At the MACE-MPA-0 (machine-learned potential) level, Si-site Ga in tetragonal MoGeSi (space group I4mm, #107) (sublattice concentration 1/9) shows a substitutional energy of 0.6 eV.
At the PBE level, Fe substituting for Ga in a sheet of GaS (1 in 18) shows a substitutional energy of 1.9 eV.
According to PBEsol, C-site P (site 3 of 3) in rhombohedral Hf3ZrC3N (space group R3m, #160) (sublattice concentration 1/12) has a substitutional energy of 1.1 eV.
According to PBE, Sn-site Sc in tetragonal HfSnSi2O8 (space group I-4m2, #119) (sublattice concentration 1/4) (remark: doubtful) has a substitutional energy of -3.9 eV.
According to PBEsol+D3(BJ), Al-site In in tetragonal CdAl2S4 (space group I4_1/amd, #141) (sublattice concentration 1/8) (remark: doubtful: it includes the strain energy of another functional's geometry) has a substitutional energy of 1.4 eV.
At the MACE-MPA-0 (machine-learned potential) level, substitutional Pt in cubic Pd (space group Fm-3m, #225) (sublattice concentration 1/27) shows a substitutional energy of -0.1 eV.
According to PBE, Se substituting for P in Al4PAs2Sb (space group P-42m) (1 in 4) has a substitutional energy of 0.5 eV.
At the PBEsol level, Zr-site Hf in rhombohedral ZrWCO (space group R3m, #160) (sublattice concentration 1/7) shows a substitutional energy of -0.1 eV.